First-principles data

Al8Te4Se3S in #156, biaxial ε∥ = -3.6%, (0001) plane by PBE+D3(BJ) → hole effective mass (harmonic mean over directions) 0.311 m0, strain energy per atom 23.94 meV per atom, ⟨σ∥⟩ (tension positive) -4.090 GPa
CaCl2-type calcium dibromide in #58, biaxial ε∥ = +2.4%, (100) plane by DFT (PBEsol) → hole effective mass (harmonic mean over directions) 0.822 m0, strain energy per atom 3.381 meV per atom, ⟨σ∥⟩ (tension positive) 0.734 GPa